DFT results

[r²SCAN+rVV10] adsorbate-free β-Ga2O3(010), ligand transfer O* + SiF4 → O-SiF3* + F*, which hands F to a top Ga atom (originally bonded to 3 O), surface area of 1.37 nm² per cell (remark: the surface is metastable, as it has a lower form): r(F–Ga) for the newly formed bond, product = 1.74 Å, r(Si–O) for the newly formed bond, product = 1.68 Å